| formula | space group | method | DOS near EF (about ±0.4 eV) [states/eV per atom] |
|---|---|---|---|
| TiNbSi4 | Amm2 | r2SCAN meta-GGA | 0.377 |